{"compound": "open-framework silicon (Si24)", "measured": "Si (Fd-3m): thermal conductivity = 145 W/(m K)", "method": "PBEsol", "wavenumber of the lowest-lying optical phonon at the Brillouin zone centre (negative if imaginary) [cm-1]": 54.77, "orientation-averaged phonon thermal conductivity at 300 K [W/m-K]": 48.82, "average κ_L at 300 K (isotopically pure) [W/m-K]": 50.31}
{"compound": "In4Al2PSb5", "space_group": "P3m1", "method": "PBEsol+D3(BJ)", "heat of formation [eV/atom]": 0.00}
{"compound": "Mg5GaSn", "space_group": "P4/mmm", "method": "r2SCAN+SOC", "V/N [Å³/atom]": 22.0}
{"compound": "SrPb2SnO", "space_group": "P4/mmm", "method": "MACE-MPA-0 (machine-learned potential)", "Debye characteristic temperature from elastic data [K]": 185.0}
{"compound": "K3CdH5", "space_group": "I4/mcm", "method": "r2SCAN", "density [g/cm^3]": 2.317, "mean distance to the closest neighbouring atom [Å]": 2.244, "unit-cell edge length a [Å]": 7.588, "lattice constant c [Å]": 11.69, "average K-site bond length (first coordination sphere) [Å]": 2.967}
{"compound": "ScZnRhO4", "space_group": "Imma", "method": "GW (G₀W₀@PBE)", "computed bandgap [eV]": 1.84}
{"compound": "In3P2As", "space_group": "Pmn2_1", "method": "PET-OMAD-S (machine-learned potential)", "bulk modulus B [GPa]": 61}
{"compound": "InAl2PAs2", "space_group": "P3m1", "system": "+1% uniaxial strain parallel to [0001]", "method": "DD-PBE0", "computed bandgap [eV]": 1.42}
{"compound": "LiZrPtGa", "space_group": "F-43m", "system": "+3% biaxial strain in the (001) plane", "method": "PBEsol", "computed E_g^dir [eV]": 1.606}
{"compound": "TaV3Ga2C2", "space_group": "P3m1", "method": "MACE-MPA-0 (machine-learned potential)", "Hill shear modulus [GPa]": 103.0, "isotropic Young's modulus in the Voigt–Reuss–Hill (VRH) scheme [GPa]": 261.0, "elastic stiffness c11 [GPa]": 330.7, "elastic stiffness c12 [GPa]": 121.5, "elastic stiffness c13 [GPa]": 132.2, "elastic stiffness c33 [GPa]": 259.1}
{"compound": "TiNb5", "space_group": "C2/m", "method": "r2SCAN", "density [g/cm^3]": 7.941, "mean distance to the closest neighbouring atom [Å]": 2.807, "unit-cell edge length a [Å]": 9.862, "cell length b [Å]": 4.633, "lattice constant c [Å]": 5.789, "interaxial angle β in the conventional cell [degrees]": 125.9}
{"compound": "Cs4InF5", "space_group": "I4", "method": "r2SCAN", "wavenumber of the lowest-lying optical phonon at the Brillouin zone centre (negative if imaginary) [cm-1]": -74.88, "average high-frequency dielectric constant": 2.643, "zero-frequency electronic refractive index (directional average)": 1.626, "refractive index difference n_e − n_o": -0.011}
{"compound": "Y2SeH4", "space_group": "R-3m", "method": "HSE06", "computed E_g^dir [eV]": 2.228, "direction-averaged hole mass m_h (harmonic mean) [m_0]": 0.151, "Hill shear modulus [GPa]": 63.09, "isotropic Young's modulus in the Voigt–Reuss–Hill (VRH) scheme [GPa]": 152.2, "elastic stiffness c11 [GPa]": 191.0, "elastic stiffness c12 [GPa]": 46.61}
{"compound": "Tl2MnCl5Br", "space_group": "I4mm", "method": "HSE06", "heat of formation [eV/atom]": -1.02}
{"compound": "ZrIrZnIn", "space_group": "F-43m", "system": "-1% uniaxial strain parallel to [110]", "method": "PBEsol", "V/N [Å³/atom]": 17.0}
{"compound": "Cu4SnSiS6", "space_group": "Cm", "method": "PBEsol+D3", "enthalpy of mixing ΔH_mix from the Cmc21 end members Cu2SiS3 and Cu2SnS3 [meV atom⁻¹]": 7.338}
{"compound": "Mg3AgCu2", "space_group": "P-3m1", "method": "TASK", "D(E) averaged from about 0.2 eV below to about 0.2 eV above E_F [states/eV per atom]": 0.275}
{"compound": "Y2AgC", "space_group": "R-3m", "method": "PBEsol", "wavenumber of the lowest-lying optical phonon at the Brillouin zone centre (negative if imaginary) [cm-1]": 83.20}
{"compound": "KAlSi", "space_group": "P-6m2", "method": "PET-MAD-S 1.6 (machine-learned potential)", "remark": "without LO-TO splitting", "highest-frequency Γ mode without LO–TO splitting [cm-1]": 446}
{"compound": "NaTlSeTe", "space_group": "I2_12_12_1", "method": "SevenNet-0 (machine-learned potential)", "remark": "doubtful: it relaxed to a cell whose proportions differ from the given one's by over 8%", "bulk modulus B [GPa]": 19}
{"compound": "CrCu8", "space_group": "I4/mmm", "method": "MACE-MPA-0 (machine-learned potential)", "Hill shear modulus [GPa]": 41.55, "isotropic Young's modulus in the Voigt–Reuss–Hill (VRH) scheme [GPa]": 112.4, "elastic stiffness c11 [GPa]": 206.1, "elastic stiffness c12 [GPa]": 62.70, "elastic stiffness c13 [GPa]": 117.2, "elastic stiffness c33 [GPa]": 140.1}
{"compound": "ScNbGe", "space_group": "P4/nmm", "method": "PBEsol+DMFT", "largest long-lived d-shell local moment in the paramagnetic state [μB]": 0.123, "largest instantaneous d-electron local moment [μB]": 1.723, "quasiparticle mass enhancement 1/Z": 1.040}
{"compound": "Ti2VW", "space_group": "Fm-3m", "method": "LDA", "D(E) averaged from about 0.2 eV below to about 0.2 eV above E_F [states/eV per atom]": 2.018, "average electron speed at the Fermi level [10⁵ m/s]": 3.494, "maximum local spin moment [μB]": 0.000, "spin polarization near the Fermi level [%]": -6.86}
{"compound": "Be3Zn3S4Te2", "space_group": "P3m1", "method": "r2SCAN", "remark": "without LO-TO splitting", "highest-frequency Γ mode without LO–TO splitting [cm-1]": 612}
{"compound": "MgPb3SnS5", "space_group": "R3m", "system": "-3.6% uniaxial strain parallel to [0001]", "method": "r2SCAN+SOC", "ΔE vs. the undeformed cell [meV atom⁻¹]": 6.429, "uniaxial stress (+ tensile, − compressive) [GPa]": -2.257}
{"compound": "LaScS2", "space_group": "P4/mmm", "method": "MACE-MPA-0 (machine-learned potential)", "V/N [Å³/atom]": 22.3}
{"compound": "Fe2TaGe", "space_group": "Fm-3m", "method": "mBEEF", "heat of formation [eV/atom]": -0.22}
{"compound": "BaCu2TiO3Se", "space_group": "P1", "method": "r2SCAN+D3(BJ)-ATM", "direction-averaged hole mass m_h (harmonic mean) [m_0]": 3.537}
{"compound": "Mg2CdZnO4", "space_group": "P-4m2", "system": "at 4 GPa", "method": "evGW0@r2SCAN", "computed bandgap [eV]": 3.55}
{"compound": "caesium dichloroiodide (CsICl2)", "space_group": "P6_3/mmc", "system": "fixed RbICl2 cell", "method": "r2SCANh+SOC", "computed E_g^dir [eV]": 3.104}
{"compound": "Mn3HgSe2Te2", "space_group": "P3m1", "method": "HSE06", "remark": "not the ground state", "net magnetization [Bohr magnetons per atom]": 1.88}
{"compound": "marcasite FeS2", "space_group": "Pnnm", "system": "at 2 GPa", "method": "TASK", "computed bandgap [eV]": 1.32}